Crystal, Symmetry, Case, Method, Remark, Result
one Y atom on a free-standing graphene monolayer with a divacancy and 4 substitutional N at its rim, -, -, rev-vdW-DF2 on r2SCAN+rVV10 geometries, not checked against measurements; leaving the opening costs more, barrier to pass through the sheet from where it lands 2.35 eV
the reaction Ir(C2H5)F5* → IrF5* + C2H5* on Al/Ir-terminated IrAl(110), -, -, rev-vdW-DF2, this method puts whole depositions too far uphill, reaction energy (each species adsorbed separately) -1.16 eV
freestanding HfO2 thin film with (111) orientation and 5 cation layers derived from the R3 bulk structure, -, "indexed on a 5.1 × 5.1 × 5.1 Å cell, with 2 H2O taken up on each face per 44 Å² cell, faces named by its polarization as cut", LDA on r2SCAN+rVV10 geometries, not checked against measurements, energy of the crystal that it was cut from relative to the bulk monoclinic (P21/c) phase 182.9 meV per cation
"In-Ga-Zn oxide (amorphous, 10:1:1 metal atomic ratio)", -, "In atom (bonded to 6 O; 3.64 Å from the defect) at an O vacancy (charge 0; the missing O was bonded to 3 In; nearest metals In at 1.7 Å, In at 2.1 Å, In at 2.1 Å, In at 3.1 Å and In at 3.6 Å)", r2SCAN meta-GGA, not checked against measurements; a learned potential made the glass; with the core hole its sign may differ, initial-state In 1s binding-energy shift (relative to its element's mean in the defect-free film) -0.27 eV; initial-state In 1s binding-energy shift (relative to the same atom without the defect) 0.00 eV
β-Ga2O3, -, "P-for-O substitution, charge +2, spin 1/2, on the O site with 3 Ga at a mean 1.91 Å, about C1 symmetry, nucleus: O with 3 Ga at 1.84 to 1.99 Å, 2.87 Å from the atom with the most spin", HSE06 hybrid DFT, this charge is never the stable one, principal ¹⁷O hyperfine value (smallest in size) -23.5 MHz; principal ¹⁷O hyperfine value (middle in size) -23.6 MHz; principal ¹⁷O hyperfine value (largest in size) -51.2 MHz; core-polarization part of the isotropic ¹⁷O hyperfine coupling 7.22 MHz
"In-Ga-Zn oxide (amorphous, 2:2:1 metal atomic ratio)", -, "O atom (bonded to 2 In and 1 Ga at 1.85 to 2.26 Å), defect-free quenched configuration #4", r2SCAN with semicore states, such values missed their lab check; a learned potential made the glass, quadrupole coupling C_Q of ¹⁷O 4.99 MHz
organosilicate glass (SiCOH) with one methyl group to three Si (modelled as Si30C10O55H30), -, "reaction Si-CH3 + H2 → Si-H + CH4 of one molecule with one Si-CH3 bond, at one 1.84 Å bond picked as typical, with the attacked Si bonded to 3 O and 1 C, and the leaving C to 3 H and 1 Si at angles of 111°, 111° and 111° to the bond, before the molecule comes", r2SCAN+rVV10, the glass is a bond-switching model, Bader charge of the attacked Si 3.16 e; Bader charge of the leaving C -0.76 e
(0001) face of beta-Si3N4 bearing 6.0 NH2 and 6.0 NH species per square nanometre, -, "F atom (bonded to Si of the surface; accepting an H bond from N) of reacted XeF2 (split into Xe (with no bond to the surface), F (with no bond to the surface) and F (on Si)), surface coverage 0.67 nm⁻²", r2SCAN ΔSCF on r2SCAN+rVV10 geometries, not checked against measurements; other products may be lower, core-level F 1s binding-energy shift (relative to F bonded to Xe in gaseous XeF2) -1.67 eV; initial-state part of the F 1s shift (relative to F bonded to Xe in gaseous XeF2) -1.27 eV; final-state (screening) part of the F 1s shift (relative to F bonded to Xe in gaseous XeF2) -0.40 eV
acetic acid adsorbed on amorphous SiO2 with 4.1 Si-CH3 per nm², -, "coverage 0.69 per nm², reacted: C3H7O2 (with CH3 from the surface, on Si)", rev-vdW-DF2//r2SCAN+rVV10, "not checked against measurements; one small patch, and a learned potential made the glass; other products may be lower", reactive adsorption energy from the gas (negative if exothermic) -0.96 eV
the aqueous cleavage of the Si-Si bond of SiH(OSiH3)(SiH3)-SiH3 (a cluster model of silicon's native oxide) by F⁻, -, "3 further explicit waters, etchant at 1 mol/L, an alternative to the lowest path found, associative path", ωB97M-V/SMD//B3LYP-D4, "this method missed its lab check; rough, as a constrained structure stands in for a saddle", Gibbs energy barrier at 25 °C (largest rise from the reactants or any minimum reached first) 67.6 kJ/mol
undercoordinated Si atom with three Si neighbours near the interface of an Al-doped HfO2/SiO2 stack on Si(001), -, "distance from interface 1 0.7 Å, within Si, upper (001) face adjoining SiO2", HSE06 hybrid DFT, one site in one model, "net spin moment (charge state -1) 0.00 μB; length of the Si atom's shortest bond, to Si (charge state -1) 2.354 Å; intrinsic atomic orbital (IAO) charge of the Si atom (charge state -1) -0.33 e"
the gas-phase dissociative ionization e⁻ + SiH2(NHMe2) → SiH(NHMe2) + H⁺ + 2 e⁻, -, -, r2SCAN-D4//ωB97X-D3(BJ), not checked against measurements, thermochemical threshold energy at 0 K 16.80 eV
alpha-CaF2, -, O-for-F substitution, r2SCAN meta-GGA, -, "distance from the O atom to its nearest neighbour, F (charge +2) 1.43 Å; displacement of the O atom from the lattice site (charge +2) 0.17 Å; distance from the O atom to its nearest neighbour, F (charge +1) 2.43 Å; displacement of the O atom from the lattice site (charge +1) 0.01 Å; distance from the O atom to its nearest neighbour, Ca (charge 0) 2.38 Å; displacement of the O atom from the lattice site (charge 0) 0.00 Å"
SiCl3F* → SiCl3* + F* on the Si-terminated NbSi2(10-12) surface, -, -, harmonic transition-state theory on optB88-vdW//rev-vdW-DF2, the same calculation in rev-vdW-DF2 missed its lab check on barriers; the saddle is mainly another motion than the bond's breaking, "log10 of the forward rate constant in s⁻¹ (200 °C) 5.3; log10 of the forward rate constant in s⁻¹ (300 °C) 6.5; log10 of the forward rate constant in s⁻¹ (400 °C) 7.3; log10 of the backward rate constant in s⁻¹ (300 °C, per site at unit coverages) 2.8; log10 of the reaction probability per collision from the gas (300 °C) -5.6"
product complex for the gas-phase abstraction reaction MoO2Cl2 + H → MoO2Cl + HCl, -, S = 1/2, PBE0-D3(BJ)//ωB97X-D3(BJ), not checked against measurements, enthalpy at 298 K relative to the separated reactants -58.1 kJ/mol
ordered Hf0.5Zr0.5O2, "P-1, triclinic", "Al-for-Zr substitution, chemically ordered alloy", r2SCAN with HSE06 band edges, this method missed its lab check, highest stable charge 1 e; lowest stable charge -1 e